Mg-Sc-Rh compound Mg2Sc2Rh3 in R-3m by OFR2 → DOS within ~0.2 eV of E_F 0.438 states/eV per atom
AlB2-type ZrB2, +1% equibiaxial strain in (10-10), other strain components zero by SCAN → DOS within ~0.2 eV of E_F 0.100 states/eV per atom, strain energy 3.964 meV/atom, average in-plane normal stress (+ tensile, − compressive) 6.056 GPa
Ca-Ti-Ga compound CaTiGa in P4/nmm by DFT (PBEsol) → DOS within ~0.2 eV of E_F 0.793 states/eV per atom, Voigt–Reuss–Hill shear modulus 22.82 GPa, Young's modulus (Voigt–Reuss–Hill average) 59.69 GPa, elastic stiffness constant C11 87.74 GPa, elastic stiffness constant C12 15.70 GPa, elastic stiffness constant C13 48.39 GPa
Y-Cu-Zn compound YCu4Zn2 in I4/mmm, under biaxial strain of +1.5% in the (001) plane by r2SCAN meta-GGA → DOS within ~0.2 eV of E_F 0.449 states/eV per atom, strain energy 4.536 meV/atom, average in-plane normal stress (+ tensile, − compressive) 3.295 GPa
barium chromium fluoride BaCrF6 in R-3m by r²SCAN+SOC → DOS within ~0.2 eV of E_F 0.631 states/eV per atom, largest on-site spin moment 1.999 μB, maximum magnitude of the site-projected orbital moment 0.155 μB
strontium nickel copper arsenide Sr2NiCuAs2 in P-6m2, lattice parameters set to Sr2NiCuP2 values by HSE06 hybrid DFT → DOS within ~0.2 eV of E_F 0.174 states/eV per atom
Nb-Ni-Al compound NbNiAl2 in Pmmn, lattice parameters set to NbNiCu2 values by optB86b-vdW → DOS within ~0.2 eV of E_F 0.691 states/eV per atom
CaLaAuCu in Amm2, on the lattice of CaLaPdCu by HSE06 hybrid DFT → DOS within ~0.2 eV of E_F 0.604 states/eV per atom, average Fermi velocity 3.771 10⁵ m/s
TiAl3-type Pd3In in I4/mmm, at 5 GPa by WC → DOS within ~0.2 eV of E_F 0.427 states/eV per atom, average Fermi velocity 6.163 10⁵ m/s
Ba-Ni compound BaNi3 in R-3m, -2% uniaxial strain parallel to [0001] by WC → DOS within ~0.2 eV of E_F 0.938 states/eV per atom, average Fermi velocity 2.723 10⁵ m/s
Mo3Pd in Pm-3n, on the lattice of Nb3Pd by DFT-LDA → DOS within ~0.2 eV of E_F 1.218 states/eV per atom
vanadium chromium boride VCrB2 in Amm2, pressure: 2.5 GPa by GAM → DOS within ~0.2 eV of E_F 0.529 states/eV per atom, average Fermi velocity 3.592 10⁵ m/s
DyIrSi3 in I4mm, +2% uniaxial strain along [100], other dimensions held by PBEsol+SOC → DOS within ~0.2 eV of E_F 1.563 states/eV per atom, largest on-site spin moment 4.496 μB, maximum magnitude of the site-projected orbital moment 2.867 μB [experiment: unstrained DyIrSi3 (I4mm): ordered moment = 8.7 μB (for Dy, average moment, incommensurate modulated structure, 161Dy Mossbauer)]
HfV3CN3 in I4mm by r²SCAN+D3(BJ) → DOS within ~0.2 eV of E_F 0.750 states/eV per atom
V-Ag-Pd compound V2AgPd5 in I4/mmm, lattice parameters set to V2NiPd5 values by WC → DOS within ~0.2 eV of E_F 1.089 states/eV per atom, DOS spin polarization near E_F 93.35 %, largest on-site spin moment 1.621 μB
Co-Ni-Au compound Co4NiAu in P4/mmm by PBEsol+SOC → DOS within ~0.2 eV of E_F 1.021 states/eV per atom, largest on-site spin moment 1.651 μB, maximum magnitude of the site-projected orbital moment 0.063 μB
Sn2VS3Se3 in R3, under biaxial strain of -1.2% in the (0001) plane by optB86b-vdW → DOS within ~0.2 eV of E_F 0.326 states/eV per atom
palladium nickel silicide PdNiSi2 in Cm by r2SCAN meta-GGA → DOS within ~0.2 eV of E_F 0.419 states/eV per atom, average Fermi velocity 5.898 10⁵ m/s, polarization-averaged intraband plasma energy 5.942 eV, (ρλ)_avg over directions 9.458 10⁻¹⁶ Ω m²
Sn2GeSi in Fmm2, under biaxial strain of -1% in the (100) plane by r²SCAN+D3(BJ) → DOS within ~0.2 eV of E_F 0.073 states/eV per atom
V-W-Rh-Pd compound VWRhPd in Pmmm by DFT (PBEsol) → DOS within ~0.2 eV of E_F 0.605 states/eV per atom, average Fermi velocity 5.189 10⁵ m/s, Voigt–Reuss–Hill shear modulus 139.3 GPa, Young's modulus (Voigt–Reuss–Hill average) 357.3 GPa, Hill-averaged Poisson ratio 0.282, longitudinal sound speed in the polycrystalline material 5.903 km/s
In3As2 in R-3m by DFT-LDA → DOS within ~0.2 eV of E_F 0.382 states/eV per atom
AgIrCaBaN in Imma, under biaxial strain of -0.5% in the (001) plane by BEEF-vdW → DOS within ~0.2 eV of E_F 0.444 states/eV per atom, strain energy 0.666 meV/atom, average in-plane normal stress (+ tensile, − compressive) -0.911 GPa
Mn-Fe-Ru compound MnFe2Ru in I4/mmm by HSE06 hybrid DFT → DOS within ~0.2 eV of E_F 0.913 states/eV per atom, average Fermi velocity 4.113 10⁵ m/s
CdCu2GeSeSTe2 in Cm by OFR2 → DOS within ~0.2 eV of E_F 0.041 states/eV per atom